Computed values

With HSE06, we obtain for monoclinic ordered In0.8Al0.1Ga0.1Sb in Cm (remark: doubtful: it includes the strain energy of another functional's geometry) an In4GaSb5–In4AlSb5 mixing energy (Imm2 endmembers as reference) of 0.085 meV atom⁻¹.